Simulation summary

[r2SCAN+rVV10] Cs₂CoBr₄ (Pnma): net magnetization = 0.00 μB per atom